| compound | case | method | remark | result |
|---|---|---|---|---|
| am-InGaZnO4 | O atom (bonded to 1 In, 1 Ga and 1 Zn; 3.10 Å from the defect) at an O vacancy holding one H (charge +1; as H on metal; the missing O was bonded to 1 Ga and 2 Zn; nearest metals Zn at 1.8 Å, Zn at 2.6 Å, Ga at 3.5 Å, Zn at 3.6 Å and Zn at 3.6 Å) | LAK on r2SCAN geometries | such values missed their lab check; a learned potential made the glass; includes a lasting rearrangement of the glass | ¹⁷O NMR quadrupolar coupling parameter C_Q 4.36 MHz |
| amorphous oxide with a metal composition of In:Ga:Zn = 1:3:6 | O atom (bonded to 4 Zn at 1.95 to 2.01 Å), defect-free, melt-quenched sample 1 | LAK on r2SCAN geometries | such values missed their lab check; a learned potential made the glass | ¹⁷O NMR quadrupolar coupling parameter C_Q 1.62 MHz |
| amorphous InGaO_x (In/Ga = 3/1) | O atom (bonded to 4 In; 2.98 Å from the defect) at an O vacancy holding one H (charge +1; as H on metal; the missing O was bonded to 1 In and 2 Ga; nearest metals Ga at 2.1 Å, In at 2.3 Å, Ga at 2.7 Å, Ga at 3.3 Å and In at 3.5 Å) | DFT (r2SCAN) | such values missed their lab check; a learned potential made the glass | ¹⁷O NMR quadrupolar coupling parameter C_Q 3.64 MHz; electric field gradient asymmetry parameter 0.58 |
| amorphous oxide with a metal composition of In:Ga:Zn = 4:2:3 | O atom (bonded to 1 In and 2 Ga at 1.88 to 2.18 Å), defect-free, melt-quenched sample 2 | HSE06 on r2SCAN geometries | such values missed their lab check; a learned potential made the glass | ¹⁷O NMR quadrupolar coupling parameter C_Q 5.55 MHz |
| amorphous GaZnO_x (Ga/Zn = 1/1) | O atom (of a hydroxyl; neighbours Zn at 1.95 Å (which has 4 O), Zn at 1.95 Å (4 O), Zn at 2.35 Å (4 O); H at 0.970 Å; 0.97 Å from the defect) at interstitial H (charge +1; as a hydroxyl; nearest metals Zn at 2.3 Å, Zn at 2.4 Å, Zn at 2.5 Å, Zn at 2.8 Å and Zn at 3.2 Å) | HSE06 on r2SCAN geometries | such values missed their lab check; a learned potential made the glass | ¹⁷O NMR quadrupolar coupling parameter C_Q -6.50 MHz; electric field gradient asymmetry parameter 0.62 |
| amorphous Ga2O3 | O atom (bonded to 3 Ga; 2.85 Å from the defect) at an O vacancy (charge 0; the missing O was bonded to 3 Ga; nearest metals Ga at 1.5 Å, Ga at 1.6 Å, Ga at 2.5 Å, Ga at 3.3 Å and Ga at 3.3 Å) | LAK on r2SCAN geometries | such values missed their lab check; a learned potential made the glass | ¹⁷O NMR quadrupolar coupling parameter C_Q 4.56 MHz |
| amorphous In-Ga oxide (In:Ga = 1:5) | O atom (bonded to 3 Ga; 3.06 Å from the defect) at interstitial H (charge -1; as H on metal; nearest metals Ga at 1.7 Å, In at 2.0 Å, Ga at 3.1 Å, Ga at 3.2 Å and Ga at 3.2 Å) | HSE06 on r2SCAN geometries | such values missed their lab check; a learned potential made the glass; usually not the lowest form at this charge; includes a lasting rearrangement of the glass; the sign means little, as η is near 1 | ¹⁷O NMR quadrupolar coupling parameter C_Q 4.11 MHz |
| amorphous oxide with a metal composition of In:Ga:Zn = 1:3:2 | O atom (bonded to 1 In, 1 Ga and 1 Zn; 2.72 Å from the defect) at an O vacancy holding two H (charge 0; as two H on metals; the missing O was bonded to 2 In, 1 Ga and 1 Zn; nearest metals In at 1.6 Å, Ga at 1.8 Å, Zn at 2.7 Å, In at 3.3 Å and Ga at 3.8 Å) | DFT (r2SCAN) | such values missed their lab check; a learned potential made the glass; the structure isn't a minimum in HSE06; includes a lasting rearrangement of the glass | ¹⁷O NMR quadrupolar coupling parameter C_Q 4.43 MHz; electric field gradient asymmetry parameter 0.68 |
| amorphous oxide with a metal composition of In:Ga:Zn = 2:1:1 | O atom (neighbours Ga at 1.89 Å (which has 3 O), Zn at 1.98 Å (4 O), In at 2.09 Å (5 O); 2.6 Å from the defect) at an O vacancy (charge 0; the missing O was bonded to 2 In and 1 Ga; nearest metals Ga at 1.6 Å, In at 1.7 Å, In at 2.2 Å, Zn at 3.8 Å and In at 3.9 Å) | LAK on r2SCAN geometries | such values missed their lab check; a learned potential made the glass | ¹⁷O NMR quadrupolar coupling parameter C_Q 5.51 MHz; electric field gradient asymmetry parameter 0.66 |
| amorphous InGaO_x (In/Ga = 1/2) | O atom (bonded to 2 In and 1 Ga at 1.81 to 2.20 Å), defect-free, melt-quenched sample 1 | LAK on r2SCAN geometries | such values missed their lab check; a learned potential made the glass | ¹⁷O NMR quadrupolar coupling parameter C_Q 6.04 MHz |
| amorphous oxide with a metal composition of In:Ga:Zn = 1:2:1 | O atom (bonded to 3 Ga at 1.86 to 1.94 Å), defect-free, melt-quenched sample 1 | LAK on r2SCAN geometries | such values missed their lab check; a learned potential made the glass | ¹⁷O NMR quadrupolar coupling parameter C_Q 4.65 MHz |
| am-In2O3 | O atom (bonded to 4 In; 2.96 Å from the defect) at interstitial H (charge -1; as H on metal; nearest metals In at 1.8 Å, In at 1.9 Å, In at 3.2 Å, In at 3.3 Å and In at 3.4 Å) | HSE06 on r2SCAN geometries | such values missed their lab check; a learned potential made the glass; usually not the lowest form at this charge; includes a lasting rearrangement of the glass | ¹⁷O NMR quadrupolar coupling parameter C_Q 2.71 MHz |